DFT results

| compound | space group | functional | net magnetization [Bohr magnetons per atom] |
|---|---|---|---|
| rubidium indium tin iodide RbInSnI6 | Imma | r2SCAN+rVV10 | 0.00 |
| magnesium manganese vanadium oxide MgMnV4O6 | P3m1 | r2SCAN+U | 0.00 |